* hexagonal GaN, In-Fe pair (InGa–FeGa), charge 0, spin 5/2, about Cs symmetry, nucleus: Ga with 4 N at 1.94 to 1.95 Å, 3.17 Å from the atom with the most spin, mean of 2 alike: r2SCAN on HSE06 geometries (remark: the isotropic part lacks core polarization; in a test radical the isotropic part was over 25% off the all-electron value) isotropic ⁶⁹Ga hyperfine coupling a 7.07 MHz, axial ⁶⁹Ga hyperfine coupling b (A∥ = a + 2b) 0.98 MHz